N₂Ra₂Zn in No. 139 | r2SCAN + SOC | band gap Eg including spin-orbit coupling (r2SCAN) 0.57 eV
Cu₄VZn₅ in No. 123 | r²SCAN | bulk modulus K 131 GPa
needle-like SrHfSe3 in Pnma | r2SCAN+rVV10 | EFG Vzz (Sr) 1.19 ×10²¹ V/m² | quadrupole asymmetry parameter for strontium 0.35 | magnitude of CQ(Sr) 8.76 MHz | highest pure quadrupole resonance frequency of strontium 1.45 MHz | EFG Vzz (Hf) -9.65 ×10²¹ V/m² | quadrupole asymmetry parameter for hafnium 0.45
BaFe2Nb2O9 in Fmm2 | r2SCAN+U | EFG Vzz (Ba) 1.92 ×10²¹ V/m² | quadrupole asymmetry parameter for barium 0.16 | magnitude of CQ(Ba) 11.0 MHz | highest pure quadrupole resonance frequency of barium 5.51 MHz | EFG Vzz (Fe) -5.24 ×10²¹ V/m² | quadrupole asymmetry parameter for iron 0.03
AlBaFO₄Sr₂ in No. 140 | r²SCAN | ⟨V_Bader⟩(Ba) 22.6 Å^3 | ⟨V_Bader⟩(Sr) 15.7 Å^3 | ⟨V_Bader⟩(Al) 3.6 Å^3 | ⟨V_Bader⟩(O) 15.8 Å^3 | ⟨V_Bader⟩(F) 12.8 Å^3
BaBiIn in No. 156 | r2SCAN+rVV10 | minimum indium–bismuth bond distance d_min 3.07 Å | minimum barium–indium bond distance d_min 3.47 Å
Ge₄Li₉ in No. 63 | r²SCAN | modulus of elasticity in shear 30.2 GPa | E 70.7 GPa | Poisson's ratio (μ) 0.17 | calculated density 2.91 g/cm3 | incompressibility K 35.9 GPa | elastic anisotropy index Aᵁ 0.72; vs experimental value: density 2.62 g/cm³ (directly measured, not X-ray density)
CoS₆V₂ in No. 12 | r2SCAN+rVV10 | maximum local spin magnetic moment μ_spin within a sphere 1.23 μ_B
SSbY₂ in No. 166 | r2SCAN+rVV10 | bulk modulus K 80 GPa
CoFe₄Ti₅ in No. 123 | r²SCAN | perceptual lightness L* 79 | colour parameter a* 1 | CIE 1976 b* coordinate 0.00 | C* value in CIELAB color space 1
Ni₇Pt₅ in No. 3 | r²SCAN | calculated band-gap energy 0.0 eV
Ag₄GeP₁₀ in No. 160 | r²SCAN | modulus of elasticity in shear 34.6 GPa | E 89.0 GPa | Poisson's ratio (μ) 0.28 | calculated density 4.57 g/cm3 | incompressibility K 68.7 GPa | elastic anisotropy index Aᵁ 0.89
C₁₄H₁₀MnN₆Ni in No. 12 | r2SCAN+rVV10 | Mn 3d electron count per atom (filled states) 5.2 | manganese 3d band centre (filled states only, valence band top at zero) -2.05 eV | Ni 3d electron count per atom (filled states) 8.6 | nickel 3d band centre (filled states only, valence band top at zero) -2.82 eV | C 2p electron count per atom (filled states) 2.6 | carbon 2p band centre (filled states only, valence band top at zero) -5.58 eV
BaH2Br4 in Fdd2 | HSE | calculated smallest direct gap 5.46 eV | calculated energy gap including spin-orbit interaction 5.38 eV
Al₂Zn in No. 139 | r²SCAN | bandwidth of hyperbolic dispersion 0.00 eV | mean imaginary part of the interband dielectric function from 800 to 2500 nm 26
Ca₅Pd₄Zn in No. 123 | r²SCAN | optical reflectivity R at 450 nm 53 % | optical reflectivity R at 550 nm 65 % | optical reflectivity R at 633 nm 75 % | optical reflectivity R at 650 nm 76 %